Simulation summary

r2SCAN+rVV10 predicts that 5-atom Fe cluster on the Ta(110) surface (lowest heaped or upright form) has a minimum intra-cluster Fe-Fe bond length of 2.25 Å, a nearest-neighbor distance to a surface Ta atom of 2.49 Å, a cluster charge by Bader (QTAIM) partitioning of -1.20 e, a μ_spin(cluster), Hirshfeld of 14.4 μB and a metal–support adhesion energy of the whole cluster, with the free cluster held in its adsorbed shape (positive if bound) of 12.94 eV.

r2SCAN+rVV10 gives a 3-atom Fe cluster on hydroxylated monoclinic HfO2(-111), with 2.3 terminal OH and 2.3 bridging OH per nm² (lowest heaped or upright form) (remark: may include a change of the surface itself) a minimum intra-cluster Fe-Fe bond length of 2.22 Å, a nearest-neighbor distance to a surface O atom of 2.04 Å, a cluster charge by Bader (QTAIM) partitioning of 0.57 e, a μ_spin(cluster), Hirshfeld of 8.7 μB and a metal–support adhesion energy of the whole cluster, with the free cluster held in its adsorbed shape (positive if bound) of 3.14 eV.

r2SCAN+rVV10 predicts that a cluster of 4 Fe atoms on adsorbate-free Si(100) in the p(2×2) buckled-dimer reconstruction (lowest heaped or upright form) (remark: may include a change of the surface itself; an atom lies within the surface; the lowest form lies wholly beneath the top layer) has a minimum intra-cluster Fe-Fe bond length of 2.27 Å, a nearest-neighbor distance to a surface Si atom of 2.26 Å, a μ_spin(cluster), Hirshfeld of 9.3 μB and a metal–support adhesion energy of the whole cluster, with the free cluster held in its adsorbed shape (positive if bound) of 10.20 eV.

PBEsol gives a cluster of 4 Fe atoms on the bare RuO₂(110) surface (lowest flat-lying form) (remark: the slab's magnetism may be an artefact) a minimum intra-cluster Fe-Fe bond length of 2.22 Å, a nearest-neighbor distance to a surface O atom of 1.85 Å, a cluster charge by Bader (QTAIM) partitioning of 2.50 e, a μ_spin(cluster), Hirshfeld of 11.8 μB and a metal–support adhesion energy of the whole cluster, with the free cluster held in its adsorbed shape (positive if bound) of 10.60 eV.